Formula	Space group	Case	Theory	Remark	Result
MoN	P63/mmc	(11-20) surface, 5.6 Å film	PBE	-	N(E) within ~0.2 eV of EF 0.556 states/eV per atom
LuScSiGeO7	No. 1	-	r2SCAN	doubtful: it includes the strain energy of another functional's geometry	mixing enthalpy with respect to C2 LuScSi2O7 and C2 LuScGe2O7 6.446 meV per atom
Mo4S7Te	Pm	Re substituting for Mo (site 3 of 4), 25% Re	PBE+D3(BJ)	-	calculated largest Eg near the Fermi energy 0.259 eV; calculated energy separation between the highest filled and lowest empty states 0.000 eV
Fe2SeTe	No. 99	nanosheet, 2-layer slab	rev-vdW-DF2	-	net spin moment 0.89 μB/atom
Sn2SiGe3 (100)	No. 44	8.3 Å thick hydrogen-passivated film	PBEsol	-	E_surf with the bulk solid and H2 molecules as reference states 0.338 J m-2
W2SSe3	P-6m2	neutral Se-on-S antisite, 36-atom cell	HSE06@PBE	-	calculated largest Eg near the Fermi energy 1.176 eV; calculated energy separation between the highest filled and lowest empty states 1.176 eV
Mo4Se5S3	No. 8	-	PBE+D3(BJ)	-	hole effective mass mh* harmonically averaged over directions 0.841 m₀
sudovikovite (platinum diselenide)	-	nanosheet, 1 layer thick	rVV10	-	avg. NN distance rNN 2.563 angstrom; vertical distance between the top and bottom atoms 2.707 angstrom; a-axis lattice constant 3.770 angstrom
C11b Cr2Al	I4/mmm	(100) surface, 4.4 Å film	PBEsol	doubtful	specific surface energy 3.30 J m-2
CoP3	Im-3	Cu substituting for Co, 1 in 8	PET-OMat-S (machine-learned potential)	-	energy of substitution 2.47 eV
Ba2ScTaO6	No. 123	neutral O vacancy (next to 1 Sc and 1 Ta), vs. pure elements, 30 atoms/cell	MACE-MPA-0 (machine-learned potential)	-	formation energy E_f 6.05 eV
W2Cr2CN	P4mm	-	PBE	-	a-axis lattice constant 2.986 angstrom; c 7.324 angstrom
Hg3S2Te	No. 156	-	PBEsol	-	a-axis lattice constant 4.304 angstrom; c 10.62 angstrom
silica (SiO2)	No. 119	neutral O vacancy (site 3 of 3), 30-atom cell, O-rich growth conditions	PBEsol	-	formation energy E_f 5.77 eV
FeB-type hafnium monosilicide (010)	-	t_film = 7.5 Å	PBEsol	-	work function 3.67 eV
ScInGa2O6 (10-10)	No. 164	t_film = 11.5 Å	PBEsol	-	specific surface energy 1.02 J m-2